a Si vacancy near the interface of Si4O5N2 on Si(001), 3.3 Å into the Si from interface 2, at a site bonded to 4 Si / HSE06 (remark: one site in one model; a metastable level; includes a wider rearrangement of the stack; the carrier is trapped on other atoms nearby; its rebonding leaves an atom further out short of a bond; not converged with the cell's size; a broken-symmetry spin state; this method missed its lab check) / E(-1/-2) − EV, with EV of amorphous Si4O5N2 3.31 eV / EC − Et (-1/-2, a-Si4O5N2) 2.69 eV